First-principles data

With HSE06, we obtain for a near-interface N DB (backed by 2 Si) in the SiO₂/Si₃N₄ stack (z = 4.4 Å into amorphous Si₃N₄, with z = 0 at interface 1) (remark: one site in one model; this method missed its lab check) a (0/-1) charge transition level above the a-Si₃N₄ VBM of 1.30 eV.